Calculated properties

Q: What does GGA-PBEsol give for the neutral Al vacancy (site 1 of 3) in ScAl3O6 (R3) (40 atoms per supercell)?
A: The average outward relaxation of the first-neighbor shell around the defect is 0.196 Å and the largest host-atom relaxation distance is 0.257 Å.